Calculated properties

r²SCAN run on a-InGaZnO (In:Ga:Zn = 1:3:6), O atom (bonded to 1 Ga and 2 Zn; 2.92 Å from the defect) at interstitial H (charge -1; as H on metal; nearest metals Zn at 1.6 Å, Zn at 1.7 Å, Zn at 2.8 Å, Zn at 2.8 Å and Ga at 2.9 Å) (remark: not checked against measurements; a learned potential made the glass; usually not the lowest form at this charge; includes a lasting rearrangement of the glass; without the cell's charged background, about 0.2 eV higher per unit of positive charge; with the core hole its sign may differ) finished: initial-state chemical shift of the O 1s binding energy from its mean in the defect-free film = -0.30 eV, O 1s BE shift (initial state only, same atom, defective minus pristine) = -0.36 eV
HSE run on an N vacancy near the interface of Si2N2O on Si(001), 2.4 Å into the amorphous Si2N2O from interface 1, at a site bonded to 3 Si (remark: one site in one model; this method missed its lab check) finished: a_iso (29Si, atom with the most spin, q = 0) = -628.1 MHz
rev-vdW-DF2 run on atomic O adsorbed on Ru(10-15) precovered with 0.6 cymene per nm², 1.69 nm² cell, cymene: p-cymene (remark: the search may have missed a lower arrangement of the layer) finished: Bader charge on the adsorbate (net) = -0.83 e, adsorption-induced work function change = 0.18 eV, maximum harmonic vibrational wavenumber of the adsorbate = 545 cm^-1
DD-PBE0 run on O-site vacancy in 1:5 Ga:Zn amorphous oxide (cation atomic ratio), model 7 (150 atoms/cell) (remark: a learned potential made the glass; not checked against measurements) finished: (+2/0) charge transition level below the conduction band minimum, between the most stable site of each charge state = 0.28 eV
RPBE on r²SCAN geometries run on Y on Ta's site in amorphous TaC, mean over sites (remark: not checked against measurements; a learned potential made the glass) finished: E_sub with μ_Y and μ_Ta set to the bulk elements = 0.05 eV
RPBE//rev-vdW-DF2 run on bond-breaking step that turns adsorbed CH3CCH2 into adsorbed CH2CCH2 plus hydrogen adatom on Hf/N-terminated HfN(100) finished: reaction barrier measured from the adsorbed reactant = 1.00 eV
DD-RSH-CAM run on MgAl2O4 spinel (#227), Be incorporated on the Mg sublattice (Be_Mg) (remark: the carriers may be the host's own; a charge may not be stable; the host's gap may be too wide) finished: charge-state transition level (+/2+) referenced to the VBM = 1.58 eV, charge-state transition level (+/2+) under the CBM = 7.66 eV
r²SCAN+rVV10 run on polar o-HfO2 co-doped with cation-site Y (3.12%) and anion-site F (1.56%), σ = 0, single SQS configuration, Hf31YO63F (remark: not checked against measurements) finished: bulk modulus (Voigt–Reuss–Hill average) = 226 GPa, isotropic aggregate shear modulus, (GV + GR)/2 = 119 GPa
PBEsol on HSE06 geometries run on wurtzite AlN (P63mc), S on N's site next to Si on Al's site, charge +1, spin 1/2, about Cs symmetry, nucleus: Si with 3 N at 1.77 to 1.78 Å and 1 S at 2.30 Å, part of the defect and with the most spin finished: atomic spin population (Voronoi partitioning) = 0.348 electrons
r²SCAN run on monoclinic HfO2, La–Si defect pair (La_Hf–Si_Hf), charge -1, atom: O with 3 Hf at 2.02 to 2.14 Å, 3.2 Å from the defect finished: ground-state q_Bader(O) = -1.29 e, Δq_Bader(O) relative to the pristine bulk = 0.06 e
HSE06 ΔSCF on r²SCAN+rVV10 geometries run on hydroxylated (-111) surface of monoclinic ZrO2 with 4.5 bridging OH groups per nm², C atom (in C3H9NOZr; bonded to 2 H, N and C) of the adsorbed product of the step (O)2Zr(NEtMe)2* + H2O → (O)2Zr(NEtMe)(OH)* + HNEtMe (earlier: Zr(NEtMe)4 binds at O-H and loses NEtMe as HNEtMe, then the grafted group loses NEtMe as HNEtMe to another O-H), coverage 0.75 × 10¹⁴ cm⁻² (remark: not checked against measurements; the product may have lower forms) finished: ΔEB(C 1s) relative to gas-phase tetrakis(ethylmethylamino)zirconium (C bonded to 2 H, N and C) = -0.49 eV
r²SCAN run on a-InGaZnO (In:Ga:Zn = 2:1:3), O atom (bonded to 1 In, 1 Ga and 2 Zn; 3.11 Å from the defect) at interstitial H (charge -1; as H on metal; nearest metals Ga at 1.6 Å, In at 1.9 Å, Zn at 2.7 Å, Zn at 3.0 Å and Ga at 3.2 Å) (remark: such values missed their lab check; a learned potential made the glass; usually not the lowest form at this charge) finished: oxygen-17 quadrupolar coupling C_Q = 2.60 MHz, asymmetry parameter η of the electric field gradient tensor = 0.86
r²SCAN+rVV10 run on initially bare Ge(100), with buckled dimers (p(2×2)), after adsorbing 1.6 S per nm², reaction H2S(g) → S(surface) + H2(g), 1.28 nm² cell (remark: this method missed its lab check on metals; a rebuilt layer, which a real surface needn't reach) finished: mean reaction energy between zero coverage and this coverage = -0.92 eV
ωB97M-V//ωB97X-D3(BJ) run on gaseous In(NHtBu)2, name: bis(tert-butylamido)indium (remark: not checked against measurements) finished: adiabatic EA = 1.97 eV
r²SCAN run on cubic CoAl (#221), constant hydrostatic P = 8 GPa, tension ∥ [111], other σij relaxed, σ and ε referenced to the state under P alone (remark: run without spin, though a magnetic state lies lower at the highest stress) finished: smallest Christoffel matrix eigenvalue ρv² over all directions at 20% tensile strain = 25.5 GPa
harmonic transition-state theory on r²SCAN+rVV10//rev-vdW-DF2 run on reaction Rh(EtCp)(chd)* + O* → Rh(EtCp)* + cyclo[CH(O)CHCH2CH2CHCH]* on Rh(100), chd: 1,3-cyclohexadiene (remark: the same calculation in rev-vdW-DF2 missed its lab check on barriers; the path may rise further; only an estimate, as no saddle converged) finished: log10 of the forward rate constant in s⁻¹ at 200 °C, per site at unit coverages = 7.8, log10 of the forward rate constant in s⁻¹ at 300 °C, per site at unit coverages = 8.6, log10 of the forward rate constant in s⁻¹ at 400 °C, per site at unit coverages = 9.2, log10 of the backward rate constant in site⁻¹ s⁻¹ at 300 °C and unit coverages = -8.2